DFT results

crystal & space group & theory & result \\
\hline
Pb3Na2Cl8 & C2/m & r2SCAN+rVV10 & hole mass (at 18° from a) 2.5 m_e; hole mass (along b) 8.1 m_e; hole mass (at 18° from the normal to the ab plane) 13 m_e \\
RhSiTe3 & R-3 & r2SCAN+rVV10 & gap slope with pressure -288 meV/GPa; theoretical gap slope with log volume 7.38 eV; theoretical least direct gap slope with log volume 3.11 eV; hydrostatic bulk modulus 25.7 GPa \\
EuNaAsS4 & Ama2 & r2SCAN+U & mean spins with what they induce (Eu) 6.98 μB \\
InNb14Ta & P4/mmm & DFT (r2SCAN) & interband ε2 (0.5 eV) 110; interband ε2 (0.75 eV) 70; interband ε2 (1 eV) 61; interband ε2 (1.25 eV) 39; interband ε2 (1.5 eV) 33; interband ε2 (2 eV) 22 \\